Simulation summary

PBEsol run on zincblende CdS, neutral vacancy on the sulfur sublattice, 32-atom cell, S-rich finished: formation energy E_f = 2.78 eV
PBE+D3(BJ) run on SnGeSSe3 (space group P3m1), neutral selenium on the tin site, 24-atom cell, from the pure elements finished: formation energy E_f = 1.34 eV